Computed values

BaZn2Sb2 [Pnma, orthorhombic]; HSE06 + SOC; σ/τ at zero doping and T = 300 K 0.59 ×10¹⁸ per Ω m s; σ/τ at zero doping and T = 600 K 2.0 ×10¹⁸ per Ω m s; σ/τ at zero doping and T = 900 K 4.0 ×10¹⁸ per Ω m s